Computed values

When the reaction [C3H7O]* + HfCl4 → Cl* + [C3H7O]HfCl3 at a full inhibitor layer of isopropanol (bound by iPrOH + OH* → C3H7O* + H2O; 5.0 per nm²) on amorphous HfO2 with 6.7 OH per 100 Å² of surface (A = 1.19 nm², P = 10 Pa) is calculated with transition-state theory on ωB97M-V//r2SCAN+rVV10 (remark: not checked against measurements; from a constrained structure, not a true saddle; one patch of a glass that a learned potential made; other bonds change too; the top may be a constrained point on the way into the layer; with estimated vibrations), the Arrhenius Ea of the reaction from the adsorbed state at 250 °C is 0.79 eV, the log10 of the first-order rate constant for reaction of the adsorbed species, in s⁻¹, at 250 °C is 4.0, the log10 of the reverse rate constant in s⁻¹ at 250 °C is 3.7 and the log10 of the reactive sticking coefficient at 250 °C is -8.5.
When the reaction C6H6N* + H2 → aniline + H* at a full inhibitor layer of aniline (bound by aniline → C6H6N* + H*; 1.4 per nm²) on dehydrated amorphous SiO2 with 1.4 free OH groups per nm² and strained, exposed Si atoms (A = 1.45 nm², P = 10 Pa) is calculated with transition-state theory on r2SCAN+rVV10 (remark: this method missed its lab check on layers' densities and losses; a higher saddle may lie on the way; a lower path may exist; one patch of a glass that a learned potential made; the slab has a lower form), the Arrhenius Ea of the reaction from the adsorbed state at 250 °C is 2.31 eV, the log10 of the attempt frequency for reaction from the adsorbed state in s⁻¹ at 250 °C is 10.8, the log10 of the first-order rate constant for reaction of the adsorbed species, in s⁻¹, at 250 °C is -11.5, the log10 of the reverse rate constant in s⁻¹ at 250 °C is -3.4 and the log10 of the reactive sticking coefficient at 250 °C is -24.7.